Computed values

DFT-PBE run on L10 NiPt (110) [P4/mmm], 3.8 Å film finished: net magnetic moment = 0.61 μB per atom
RPBE run on rutile MoO₂ (001) [P4₂/mnm], 7.9 Å film (remark: doubtful: the cells may differ in a second way, such as a distortion that only some of them made, so their differences needn't come from the stated change) finished: net magnetic moment = 0.02 μB per atom